Task: estimate the r2SCAN meta-GGA result for the (101) face of tetragonal Ba₃In₂O₆ (I4/mmm).
Answer: surface energy 0.77 J/m²